| crystal | system | functional | remark | result |
|---|---|---|---|---|
| HCN adsorbed on the Si-terminated Mo3Si(110) surface pre-covered by 11.8 N nm⁻² | 1.35 nm² cell | r2SCAN+rVV10//rev-vdW-DF2 | the same calculation in rev-vdW-DF2 missed its lab check on clean surfaces; the surface itself rearranges; the layer rearranges into a higher form than its reference, and a lower one may exist; the layer has a lower arrangement that the search missed; may include a further rebuilding of the surface | chemisorption or physisorption energy (negative if bound) -2.09 eV; shift in adsorption energy vs. the clean surface (positive if weaker) -0.50 eV |
| CH3NCH2 adsorbed on the (110) facet of Mo5Si3 with Si as the terminating layer | - | RPBE//rev-vdW-DF2 | the same calculation in rev-vdW-DF2 missed its lab check | chemisorption or physisorption energy (negative if bound) -1.19 eV; formation energy E_f with respect to gaseous CH4, NH3 and H2 2.13 eV |
| Ru(CO)4 adsorbed on Ru(0001) precovered with 5.0 O per nm² | 1.59 nm² cell | optB88-vdW//rev-vdW-DF2 | the same calculation in rev-vdW-DF2 missed its lab check on clean surfaces; a ligand is bound by another atom than usual | chemisorption or physisorption energy (negative if bound) -3.29 eV |
| Pt(CH2CHCH2)2 adsorbed on Si-terminated PtSi(011) (axes b < a < c) precovered with 3.8 CH2CHCH2 per nm² | 1.58 nm² cell | r2SCAN+rVV10//rev-vdW-DF2 | the same calculation in rev-vdW-DF2 missed its lab check on clean surfaces; the layer rearranges into a higher form than its reference, and a lower one may exist | chemisorption or physisorption energy (negative if bound) -2.62 eV; shift in adsorption energy vs. the clean surface (positive if weaker) 1.83 eV |